Calculated properties

Within PBEsol, Li2SnGeSe2S2 [Cm] (remark: doubtful: the cell and its end members may not have kept one structure) is found to have a mixing enthalpy with respect to Cm Li2SnGeS4 and Cm Li2SnGeSe4 of -1.988 meV per atom.